With transition-state theory on r²SCAN+rVV10, we obtain for the reaction O-H* + MoF6 → O-MoF5* + HF at a full inhibitor layer of (dimethylamino)trimethylsilane (bound by SiMe3(NMe2) + H* → SiC3H9* + C2H7N; 2.8 per nm²) on non-crystalline SiO2 with 4.1 surface OH groups per square nanometer (cell footprint 1.45 nm², gas pressure set to 10 Pa) (remark: not checked against measurements; one patch of a glass that a learned potential made; the slab has a lower form; with estimated vibrations) a log10 of the forward prefactor in s⁻¹ at 400 °C, with the adsorbed state as the initial state of 12.4 and a common logarithm of the forward reaction rate coefficient (per second, from the adsorbed state) at 400 °C of -1.0.
With transition-state theory on r²SCAN+rVV10, we obtain for the reaction Hf(NMe2)4 → Hf(NMe2)3* + NMe2* (Hf(NMe2)4 = tetrakis(dimethylamido)hafnium) at a full inhibitor layer of hexanethiol (bound by HexSH → C6H13S* + ½ H2; 6.1 per nm²), less one molecule per cell, on clean (110) facet of W (cell footprint 1.48 nm², gas pressure set to 10 Pa) (remark: not checked against measurements; from a constrained structure, not a true saddle; the reference layer relaxed to a lower form; with estimated vibrations) a log10 of the forward prefactor in s⁻¹ at 250 °C, with the adsorbed state as the initial state of 8.2 and a common logarithm of the forward reaction rate coefficient (per second, from the adsorbed state) at 250 °C of -57.1.
With transition-state theory on r²SCAN+rVV10, we obtain for the reaction [C2H3O2]* + Ru(EtCp)2 → EtCp* + [C2H3O2]Ru(EtCp)* (Ru(EtCp)2 = bis(ethylcyclopentadienyl)ruthenium) at a full inhibitor layer of acetic acid (bound by AcOH → C2H3O2* + ½ H2; 7.6 per nm²) on clean (0001) facet of Ru (cell footprint 1.57 nm², gas pressure set to 10 Pa) (remark: not checked against measurements; from a constrained structure, not a true saddle; with estimated vibrations) a log10 of the forward prefactor in s⁻¹ at 250 °C, with the adsorbed state as the initial state of 12.8 and a common logarithm of the forward reaction rate coefficient (per second, from the adsorbed state) at 250 °C of -63.5.
With transition-state theory on r²SCAN+rVV10, we obtain for the reaction MoF6 → MoF6* (between the inhibitors) at a full inhibitor layer of aniline (bound by aniline → C6H6N* + ½ H2; 4.5 per nm²), less one molecule per cell, on bare TiN(100) (1.78 nm² cell, gas at 10 Pa) (remark: not checked against measurements; from a constrained structure, not a true saddle; the adsorbed precursor is ionized, so this holds only at about one per cell; the top may be a constrained point on the way into the layer; with estimated vibrations) a log10 of the forward prefactor in s⁻¹ at 400 °C, with the adsorbed state as the initial state of 12.2 and a common logarithm of the forward reaction rate coefficient (per second, from the adsorbed state) at 400 °C of 11.6.
Calculations on the reaction N-[C2H6ClSi]* + Ru(EtCp)2 → N-Ru(EtCp)* + [C2H6ClSi]EtCp (Ru(EtCp)2 = bis(ethylcyclopentadienyl)ruthenium) at a full inhibitor layer of dichlorodimethylsilane (bound by SiMe2Cl2 + H* → SiC2H6Cl* + HCl; 2.6 per nm²), less one molecule per cell, on amorphous Si3N4 with 4.3×10¹⁴ cm⁻² NH2 and 4.3×10¹⁴ cm⁻² NH (cell footprint 1.16 nm², gas pressure set to 10 Pa) with transition-state theory on r²SCAN+rVV10 (remark: not checked against measurements; from a constrained structure, not a true saddle; its edge-sharing tetrahedra may be unusually reactive; one patch of a glass that a learned potential made; the slab has a lower form; with estimated vibrations) yield a log10 of the forward prefactor in s⁻¹ at 250 °C, with the adsorbed state as the initial state of 12.9 and a common logarithm of the forward reaction rate coefficient (per second, from the adsorbed state) at 250 °C of -44.4.
With transition-state theory on r²SCAN+rVV10, we obtain for the reaction Ru(tmm)(CO)3 → Ru(tmm)(CO)3* (between the inhibitors; Ru(tmm)(CO)3 = tricarbonyl(trimethylenemethane)ruthenium) at a full inhibitor layer of ethanol (bound by EtOH → C2H5O* + ½ H2; 5.9 per nm²), less one molecule per cell, on clean (110) facet of Mo (cell footprint 1.54 nm², gas pressure set to 10 Pa) (remark: not checked against measurements; a lower path may exist; from a constrained structure, not a true saddle; the inhibitors move aside, over an unknown barrier; the reference layer relaxed to a lower form; the top may be a constrained point on the way into the layer; with estimated vibrations) a log10 of the forward prefactor in s⁻¹ at 250 °C, with the adsorbed state as the initial state of 13.5 and a common logarithm of the forward reaction rate coefficient (per second, from the adsorbed state) at 250 °C of 0.0.
With transition-state theory on r²SCAN+rVV10, we obtain for the reaction MoCl5 → MoCl4* + Cl* at a full inhibitor layer of phenol (bound by phenol + OH* → C6H5O* + H2O; 3.6 per nm²), less one molecule per cell, on non-crystalline Al2O3 with 7.2 surface OH groups per square nanometer (cell footprint 1.11 nm², gas pressure set to 10 Pa) (remark: not checked against measurements; from a constrained structure, not a true saddle; one patch of a glass that a learned potential made; the slab has a lower form; with estimated vibrations) a log10 of the forward prefactor in s⁻¹ at 400 °C, with the adsorbed state as the initial state of 11.4 and a common logarithm of the forward reaction rate coefficient (per second, from the adsorbed state) at 400 °C of 0.6.